Simulation summary

| Formula | Space group | System | experiment | Theory | Remark | Result |
|---|---|---|---|---|---|---|
| Y2Co2RhSi | C2/m, no. 12 | - | - | vdW-DF3-opt2 | - | volume 15.7 Å³/atom |
| CaGa2B2O7 | R32, no. 155 | at 2 GPa | - | HISS | - | computed band gap 6.90 eV |
| SrNbSbO6 | Cm, no. 8 | - | - | PBEsol | doubtful | hole mass (harmonic mean over directions) 3.639 m_e |
| ordered In0.75Ga0.25Te0.25S0.75 | Pm, no. 6 | +1.5% biaxial strain in the (001) plane | - | revM06 | - | computed smallest direct gap 3.458 eV |
| La3ZnSn2 | P4/mmm | - | - | PBEsol | - | elastic constant C33 81.27 GPa; elastic constant C44 34.34 GPa; Drude plasma energy (mean over directions) 3.530 eV; Drude plasma energy (in the basal plane) 3.797 eV; Drude plasma energy (along c) 2.923 eV; resistivity times mean free path, ρλ (mean over directions) 16.03 10⁻¹⁶ Ω m² |
| CaMg5As4 | P-3m1 | - | - | LDA | - | volume 21.2 Å³/atom |
| W3Ru | Immm, no. 71 | on the lattice of V3Ru | - | r2SCAN | - | computed band gap 0.00 eV |
| CuAgGeSeTe2 | P21 | - | - | TASK | - | computed band gap 0.37 eV |
| TiTaNb2Ge2 | P4mm, no. 99 | - | - | r2SCAN-L | - | density of states within about 0.4 eV of the Fermi level 0.513 states/eV per atom |
| CaLaRh2 | Fm-3m, no. 225 | - | - | PBEsol | - | elastic constant C44 17.91 GPa; Drude plasma energy (mean over directions) 4.760 eV; resistivity times mean free path, ρλ (mean over directions) 13.46 10⁻¹⁶ Ω m²; Poisson's ratio (Hill average) 0.417; longitudinal speed of sound in a polycrystal 3.773 km/s; transverse speed of sound in a polycrystal 1.426 km/s |
| NaLiSe | P4/nmm, no. 129 | - | - | LDA | - | electron effective mass 0.23 m_e |
| MoN | P6_3/mmc, no. 194 | - | MoN (phase not stated): band gap = 0 eV (a metal, no gap) | HISS | - | computed band gap 0.00 eV |